DFT results

* BiSbSe2Te, phosphorus atom occupying a tellurium lattice site in a sheet, 1-in-7 replacement: HSE06 (remark: doubtful) electron affinity (EA) 5.89 eV
* tantala(010) surface (Cmmm), t_film = 19.5 Å: PBEsol electron affinity (EA) 4.79 eV; vs experiment: Ta2O5 (phase not stated): electron affinity 3.3 eV
* PbSnSTe(11-20) surface (R3m), t_film = 8.6 Å: SCAN electron affinity (EA) 3.65 eV
* AlBiO3(11-20) surface (R-3), t_film = 5.0 Å: PBEsol electron affinity (EA) 3.18 eV